Calculated properties

When C9H12CuN4O4 [P-1] is calculated with r2SCAN+rVV10, the formation energy per atom is -0.3 eV per atom.
When Ti6ZnSb2 [P-62m] is calculated with r²SCAN, the formation energy per atom is -0.4 eV per atom.